formula, system, theory, remark, result
a 6-atom Ni cluster on β-Si3N4(10-10) with 4.5 NH2 and 4.5 NH per nm², unreacted with the surface, rev-vdW-DF2, the same calculation in r2SCAN+rVV10 missed its lab check; an atom lies within the surface; the flat form isn't level, energy of the heaped or upright form less the flat-lying form -0.55 eV
transition state of the gas-phase ligand exchange Ni(tmeda)Cl2 + SiH2I2 → Ni(tmeda)ClI + SiH2ClI, triplet path; tmeda: tetramethylethylenediamine, ωB97X-D3(BJ), -, Ni-Cl distance (breaking bond) 2.47 Å; Ni-Cl Mayer bond order (breaking bond) 0.40; Si-I distance (breaking bond) 2.68 Å; Si-I Mayer bond order (breaking bond) 0.70; Ni-I distance (forming bond) 2.64 Å; Ni-I Mayer bond order (forming bond) 0.59
In-Ga-O in the amorphous phase (In:Ga at. ratio 1:5), "O atom (bonded to 3 Ga at 1.80 to 1.93 Å), defect-free, quenched sample 7", r2SCAN, such values missed their lab check; a learned potential made the glass, quadrupole coupling C_Q of ¹⁷O 5.59 MHz; field-gradient asymmetry η 0.61
gaseous ZnMe(OiPr), name: isopropoxo(methyl)zinc, binary-encounter-Bethe (BEB) theory on G0W0 levels//ωB97X-D3(BJ), not checked against measurements, total electron-impact ionization cross section at 70 eV 16.4 Å²; total electron-impact ionization cross section at 100 eV 16.3 Å²; total electron-impact ionization cross section at 200 eV 13.7 Å²; total electron-impact ionization cross section at 500 eV 8.52 Å²; total electron-impact ionization cross section at 1000 eV 5.34 Å²